RbSb₂Se₄ in P-1, (110) surface plane, 10.6 Å film; HSE06; surface energy: 0.14 J/m²
Pd-Au compound Pd₈Au₃ in C2/m, (100) surface plane, 8.5 Å film; PBEsol; surface energy: 1.88 J/m²
Y-Rh-Sn compound YRh₂Sn in I4/mmm, (100) surface plane, 11.1 Å film; MACE-MPA-0 (machine-learned potential) (remark: doubtful); surface energy: 1.00 J/m²
Mg-Y-Au-Zn compound Mg₂Y₃Au₃Zn in Amm2, (010) surface plane, 6.5 Å film; PET-OMat-S (machine-learned potential); surface energy: 1.09 J/m²